YCo2P2 (space group P-3m1), Bi substituting for P, 1 in 12
functional: DFT-r2SCAN
substitution energy: 3.23 eV

TiNbCo8Cu2 (space group Cm), Zn substituting for Cu (next to 12 Co, 3 Cu and 1 Nb), 1 in 6
functional: r2SCAN+rVV10
remark: doubtful: it includes the strain energy of another functional's geometry
substitution energy: -0.50 eV

AuCoCuSn3 (space group P-3m1), (10-10) surface plane, 3.5 Å thick film
functional: r2SCAN+rVV10
work function: 4.57 eV

Ge4S3Sn2Te3 (space group Pm)
functional: DFT-PBEsol
energy of mixing from SnGe2Te3 and SnGe2S3 in the P21/m structure: 16.11 meV/atom